Calculated properties

According to ωB97X-D3(BJ), gaseous Hf(NMe2)(OH)3⁺ (doublet, cation of: (dimethylamido)trihydroxohafnium) has an interatomic distance d(Hf-N) of 2.237 angstrom, a Hf–O distance (center to ligand) of 1.903 angstrom, a minimum bond angle θ(N–Hf–O) of 102 deg, a max. bond angle N-Hf-O of 103 deg, a smallest ∠(O–Hf–O) of 115 deg and a widest angle at hafnium between two Hf–O bonds of 116 deg.

According to B3LYP-D4/C-PCM, the first transition state in the aqueous cleavage of the Hf-N bond of Hf(OH)3-NH2 (a cluster model of the oxidised surface of a nitride of Hf) by HCl (3 further explicit waters, etchant at 1 mol/L, its parts already together, a path on which the metal first binds the new group; at this point: Hf-Cl forms) has a Hf-N bond distance (bond to the leaving group) of 2.328 angstrom, an imaginary frequency (absolute value) of 53 1/cm, a hafnium–chlorine separation along the forming bond of 3.405 angstrom and an entering group–reaction centre–leaving group angle of 67 deg.

At the ωB97X-D3(BJ) level, gaseous Hf(NEt2)2 (name: bis(diethylamido)hafnium) shows a Hf–N distance (center to ligand) of 2.046 angstrom and a θ_N-Hf-N of 128 deg.

At the ωB97X-D3(BJ) level, the gas-phase reaction HfI4 + Si(NH2)4 → Hf(NHSi(NH2)3)I3 + HI (second reactant: a molecular model of an amino group; surface modeled: silicon nitride) (remark: the new group bends back onto the metal, which a surface may not allow) shows an interatomic distance R(Hf-N) of the newly created bond in the first product of 2.03 angstrom, a Mayer bond order of the new Hf-N bond in the first product of 1.12 and a Hirshfeld charge of Hf in the first product of 0.49 e.

According to ωB97X-D3(BJ), the gas-phase reaction Hf(N(CH3)2)3Cp + cyclo[NHSiH2NHSiH2] → Hf(cyclo[NSiH2NHSiH2])(N(CH3)2)2Cp + HN(CH3)2 (second reactant: a molecular model of a silazane ring of two Si; surface modeled: silicon nitride) has an interatomic distance R(Hf-N) of the newly created bond in the first product of 2.07 angstrom, a Mayer bond order of the new Hf-N bond in the first product of 0.98, a Hirshfeld charge of Hf in the first product of 0.65 e, a length of the newly formed H–N bond in the second product of 1.01 angstrom and a Mayer bond order between the newly bonded H and N atoms in the second product of 0.98.

At the ωB97X-D3(BJ) level, the gas-phase reaction HfCpCl3 + Si(NH2)4 → Hf(NH2)CpCl2 + SiCl(NH2)3 (second reactant: a molecular model of an amino group; surface modeled: silicon nitride) shows an interatomic distance R(Hf-N) of the newly created bond in the first product of 2.02 angstrom, a Mayer bond order of the new Hf-N bond in the first product of 1.19, a Hirshfeld charge of Hf in the first product of 0.59 e, a length of the newly formed Si–Cl bond in the second product of 2.07 angstrom, a Mayer bond order between the newly bonded Si and Cl atoms in the second product of 1.10 and a Hirshfeld atomic charge of Si in the second reaction product of 0.44 e.

According to ωB97X-D3(BJ), the gas-phase reaction HfCp2Cl2 + SiH3NHSiH3 → Hf(N(SiH3)2)CpCl2 + CpH (second reactant: a molecular model of an imide bridge; surface modeled: silicon nitride) has an interatomic distance R(Hf-N) of the newly created bond in the first product of 2.04 angstrom, a Mayer bond order of the new Hf-N bond in the first product of 0.99, a Hirshfeld charge of Hf in the first product of 0.60 e, a length of the newly formed H–C bond in the second product of 1.11 angstrom and a Mayer bond order between the newly bonded H and C atoms in the second product of 0.92.

At the ωB97X-D3(BJ) level, gaseous Hf(NMe2)(OMe)⁺ (doublet, cation of: (dimethylamido)(methoxo)hafnium) shows an interatomic distance d(Hf-N) of 1.953 angstrom, an interatomic distance d(Hf-O) of 1.842 angstrom and a θ_N-Hf-O of 108 deg.

At the B3LYP-D4/C-PCM level, the transition state in the aqueous cleavage of the Hf-N bond of Hf(NH2)3-NHHf(NH2)3 (a cluster model of a nitrogen-rich nitride of Hf) by OH⁻ (3 further explicit waters, etchant at 1 mol/L, hydrolysis; at this point: Hf-N breaks) shows a Hf-N bond distance (bond to the leaving group) of 3.593 angstrom and an imaginary frequency (absolute value) of 64 1/cm.

At the B3LYP-D4/C-PCM level, the transition state in the aqueous cleavage of the Hf-N bond of Hf(OH)3-NH2 (a cluster model of the oxidised surface of a nitride of Hf) by acid hydrolysis with H3O⁺ (3 further explicit waters, etchant at 1 mol/L, hydrolysis; at this point: Hf-N breaks) shows a Hf-N bond distance (bond to the leaving group) of 3.146 angstrom and an imaginary frequency (absolute value) of 99 1/cm.

At the PBE0-D3(BJ) level, gaseous Hf(NMe2)4 shows a Hf-N internuclear separation (center-ligand) of 2.037 angstrom, a partial charge on the central Hf from IAO population analysis of 1.38 e and a q_Bader(Hf), central atom of 2.45 e.

At the ωB97X-D3(BJ) level, the reactant complex of the gas-phase reaction Hf(N(CH3)2)4 + cyclo[NHSiH2NHSiH2] → Hf(NHSiH2NHSiH2N(CH3)2)(N(CH3)2)3 (singlet; second reactant: a molecular model of a silazane ring of two Si; surface modeled: silicon nitride) shows a d(Hf–N) for the bond broken by the reaction of 2.33 angstrom, a MBO of the Hf–N bond that breaks in the reaction of 0.40, a d(Si–N) for the bond broken by the reaction of 1.73 angstrom, a MBO of the Si–N bond that breaks in the reaction of 1.15, a distance between the Hf and N atoms that become bonded in the reaction of 4.18 angstrom and a Mayer bond order of the Hf–N bond formed in the reaction of 0.00.

At the ωB97X-D3(BJ) level, the product complex of the gas-phase protolysis Hf(N(CH3)2)4 + HCl → Hf(N(CH3)2)3Cl + HN(CH3)2 (singlet spin state) shows a d(Hf–N) for the bond broken by the reaction of 2.50 angstrom, a MBO of the Hf–N bond that breaks in the reaction of 0.29, a d(H–Cl) for the bond broken by the reaction of 3.01 angstrom, a MBO of the H–Cl bond that breaks in the reaction of 0.00, a distance between the Hf and Cl atoms that become bonded in the reaction of 2.44 angstrom and a Mayer bond order of the Hf–Cl bond formed in the reaction of 0.94.

At the ωB97X-D3(BJ) level, gaseous Hf(NMe2)2(OiPr) (name: bis(dimethylamido)(isopropoxo)hafnium) shows a Hf–N distance (center to ligand) of 2.041 angstrom, an interatomic distance d(Hf-O) of 1.931 angstrom, a θ_N-Hf-N of 123 deg, a minimum bond angle θ(N–Hf–O) of 117 deg and a max. bond angle N-Hf-O of 120 deg.

According to ωB97X-D3(BJ), gaseous Hf(NMe2)(OMe) (name: (dimethylamido)(methoxo)hafnium) has an interatomic distance d(Hf-N) of 2.012 angstrom, an interatomic distance d(Hf-O) of 1.899 angstrom and a θ_N-Hf-O of 132 deg.

At the ωB97X-D3(BJ) level, the gas-phase reaction Hf(CH3O)3Cp + Si(NH2)4 → Hf(CH3O)2(NH2)Cp + Si(NH2)3(OCH3) (second reactant: a molecular model of an amino group; surface modeled: silicon nitride) shows an interatomic distance R(Hf-N) of the newly created bond in the first product of 2.06 angstrom, a Mayer bond order of the new Hf-N bond in the first product of 1.08, a Hirshfeld charge of Hf in the first product of 0.69 e, a length of the newly formed Si–O bond in the second product of 1.65 angstrom, a Mayer bond order between the newly bonded Si and O atoms in the second product of 1.14 and a Hirshfeld atomic charge of Si in the second reaction product of 0.49 e.

According to B3LYP-D4/C-PCM, the second transition state in the aqueous cleavage of the Hf-N bond of Hf(OH)3-NH2 (a cluster model of the oxidised surface of a nitride of Hf) by F⁻ (3 further explicit waters, etchant at 1 mol/L, a path on which the metal first binds the new group; at this point: Hf-N breaks) has a Hf-N bond distance (bond to the leaving group) of 3.172 angstrom and an imaginary frequency (absolute value) of 104 1/cm.